DFT results

Within HSE06-D3(BJ)//r2SCAN+rVV10 with a CCSD(T) cluster correction, the etch step (*Si)(*SiF)2SiF + HF(g) → (*SiF)2SiF2 + *SiH (HF breaking the Si-Si back bond) on Si(110) with a monolayer of F (one on each outermost Si atom) (cell area 1.25 nm²) (remark: r2SCAN+rVV10 missed its lab check on barriers) is found to have an activation barrier (from the adsorbed state) of 1.82 eV, a transition-state energy (relative to the separated reactants) of 1.66 eV, a reverse barrier of 2.39 eV and an overall barrier (largest rise from any state to a later one) of 1.82 eV.
The reaction O-SiH(NMe2)2* + NH2 → O-Si(NMe2)2* + NH3 (hydrogen abstraction by a radical; following O-H* + SiH(NMe2)3 → O-SiH(NMe2)2* + HNMe2; the grafted Si is bonded to one O of the surface) on α-cristobalite SiO₂(101) surface with 4.9 single silanol groups/nm² (cell area 1.63 nm²) was studied in HSE06-D3(BJ)//r2SCAN+rVV10 with a ωB97M-V cluster correction (remark: not checked against measurements; depends by tenths of an eV on whether the radical is hydrogen-bonded; depends on whether the radical takes a hydrogen bond), where its activation barrier (from the adsorbed state) equals 0.18 eV, its transition-state energy (relative to the separated reactants) equals -0.13 eV, its reverse barrier (from the adsorbed products) equals 1.00 eV and its overall barrier (largest rise from any state to a later one, desorption included) equals 0.54 eV.